monoclinic In2NpI4Br2 [C2/m, No. 12] was studied in r²SCAN+rVV10, where its hole mass (at 3° from the normal to the ab plane) equals 1.1 m_e, its hole mass (along b) equals 1.2 m_e and its hole mass (at 3° from a) equals 1.7 m_e.

monoclinic Tl2PuSbTe4 [P2/m, No. 10] was studied in r²SCAN+rVV10, where its hole mass (at 7° from the normal to the ab plane) equals 0.26 m_e, its hole mass (at 7° from a) equals 0.38 m_e and its hole mass (along b) equals 0.41 m_e.

monoclinic Rb2(PF6)Cl [C2/m, No. 12] was studied in DFT-r2SCAN, where its hole mass (at 2° from a) equals 30 m_e and its hole mass (along b) equals 38 m_e.

Within DFT-r2SCAN, monoclinic RaTi(AsO4)2 [C2/m, No. 12] is found to have a hole mass (along b) of 1.5 m_e, a hole mass (at 13° from [10−1]) of 2.5 m_e and a hole mass (at 10° from [101]) of 26 m_e.

trigonal BiCrPaO6 [P-31c, No. 163] was studied in DFT-r2SCAN, where its hole mass (in the ab plane) equals 7.0 m_e and its hole mass (along c) equals 8.2 m_e.

monoclinic Li8Bi2PdO10 [C2/m, No. 12] was studied in DFT-r2SCAN, where its hole mass (along a) equals 11 m_e and its hole mass (along b) equals 12 m_e.

Within DFT-r2SCAN, tetragonal PbO2 [I4/m, No. 87] is found to have a hole mass (in the ab plane) of 14 m_e and a hole mass (along c) of 8.2 m_e.

tetragonal Bi14MoO24 [I4/m, No. 87] was studied in DFT-r2SCAN, where its hole mass (in the ab plane) equals 3.0 m_e and its hole mass (along c) equals 7.9 m_e.

orthorhombic CsLaBeSe3 [Cmcm, No. 63] was studied in r²SCAN+rVV10, where its hole mass (along a) equals 0.50 m_e, its hole mass (along b) equals 5.5 m_e and its hole mass (along c) equals 12 m_e.

hexagonal FrNpS2 [P63/mmc, No. 194] was studied in r²SCAN+rVV10, where its hole mass (in the ab plane) equals 0.59 m_e and its hole mass (along c) equals 30 m_e.

trigonal ZnN2F2 [P-3m1, No. 164] was studied in r²SCAN+rVV10, where its hole mass (in the ab plane) equals 4.2 m_e.

Within r²SCAN+U, triclinic NaCoCl4 [P-1, No. 2] is found to have a hole mass (at 6° from the normal to the bc plane) of 5.8 m_e, a hole mass (at 19° from the normal to the ab plane) of 9.0 m_e and a hole mass (at 15° from b) of 15 m_e.

Within r²SCAN+U, monoclinic Na3Mn2SbO6 [C2/m, No. 12] is found to have a hole mass (along b) of 4.5 m_e, a hole mass (at 11° from the normal to the bc plane) of 8.0 m_e and a hole mass (at 11° from c) of 19 m_e.

T′-Pr2CuO4 was studied in DFT-r2SCAN, where its hole mass (in the ab plane) equals 0.35 m_e.

Within DFT-r2SCAN, tetragonal Sr2AlTaO6 [P4/mmm, No. 123] is found to have a hole mass (in the ab plane) of 0.94 m_e.

monoclinic KGdW2O8 [C2/c, No. 15] was studied in DFT-r2SCAN, where its hole mass (at 2° from c) equals 3.5 m_e, its hole mass (at 2° from the normal to the bc plane) equals 6.4 m_e and its hole mass (along b) equals 30 m_e.

C16H16ClNO4 [Cc] was studied in r²SCAN+rVV10, where its hole mass (along b) equals 11 m_e, its hole mass (at 10° from a) equals 15 m_e and its hole mass (at 10° from the normal to the ab plane) equals 20 m_e.

Within r²SCAN+rVV10, Cs5Br4Cl [I4/mmm] is found to have a hole mass (in the ab plane) of 1.8 m_e and a hole mass (along c) of 34 m_e.

Fe2ZrO5 [Cmcm] was studied in r²SCAN+U, where its hole mass (along b) equals 3.4 m_e, its hole mass (along a) equals 7.0 m_e and its hole mass (along c) equals 13 m_e.

rhombohedral Sr2AuAs [R-3m, No. 166] was studied in r²SCAN+rVV10, where its hole mass (in the ab plane) equals 1.9 m_e and its hole mass (along c) equals 0.44 m_e.

Within r²SCAN+rVV10, orthorhombic Ba3GeO [Pnma, No. 62] is found to have a hole mass (along c) of 0.48 m_e, a hole mass (along a) of 0.76 m_e and a hole mass (along b) of 0.77 m_e.

Within r²SCAN+rVV10, orthorhombic Ag3TaSe2S2 [Cmm2, No. 35] is found to have a hole mass (along c) of 0.82 m_e, a hole mass (along b) of 0.86 m_e and a hole mass (along a) of 0.86 m_e.

orthorhombic ZnNiSnO4 [Imma, No. 74] was studied in r²SCAN+U, where its hole mass (along a) equals 0.80 m_e and its hole mass (along b) equals 11 m_e.

monoclinic YbNbO4 was studied in DFT-r2SCAN, where its hole mass (at 5° from the normal to the bc plane) equals 2.3 m_e, its hole mass (at 5° from c) equals 4.5 m_e and its hole mass (along b) equals 15 m_e.

Within r²SCAN+U+rVV10, CrNpCl6 [C2/m] is found to have a hole mass (along [10−1]) of 0.23 m_e, a hole mass (along [101]) of 12 m_e and a hole mass (along b) of 24 m_e.

Within r²SCAN+U+rVV10, triclinic C2H18MnN2O12S2 [P-1, No. 2] is found to have a hole mass (at 8° from b) of 18 m_e.

triclinic C6H12N2O4Pd [P-1, No. 2] was studied in r²SCAN+rVV10, where its hole mass (at 4° from a) equals 33 m_e and its hole mass (at 6° from the normal to the ac plane) equals 37 m_e.

triclinic NaCa2Si3O8(OH) [P-1, No. 2] was studied in DFT-r2SCAN, where its hole mass (at 20° from [111]) equals 18 m_e and its hole mass (at 18° from [10−1]) equals 30 m_e.

Within r²SCAN+U, orthorhombic NaLiMnCl4 [Imma, No. 74] is found to have a hole mass (along a) of 12 m_e and a hole mass (along b) of 14 m_e.

rhombohedral K3PbIn3Br8 [R-3m, No. 166] was studied in r²SCAN+rVV10, where its hole mass (in the ab plane) equals 2.6 m_e and its hole mass (along c) equals 7.4 m_e.

triclinic Tl2AsHS4 [P1, No. 1] was studied in r²SCAN+rVV10, where its hole mass (at 14° from b) equals 0.50 m_e, its hole mass (at 15° from the normal to the ab plane) equals 0.96 m_e and its hole mass (at 17° from a) equals 1.6 m_e.

Within r²SCAN+rVV10, Ba3SnS5 [I4/mcm] is found to have a hole mass (in the ab plane) of 1.2 m_e and a hole mass (along c) of 0.64 m_e.